DFT results

Compound  Symmetry  Functional  Remark  Result
Ge2LaO8Ta  #119  PBE  -  electron effective mass 0.44 m_e
Al6BGaP8  #1  r2SCAN+D3(BJ)  doubtful: it includes the strain energy of another functional's geometry  formation energy -0.59 eV/atom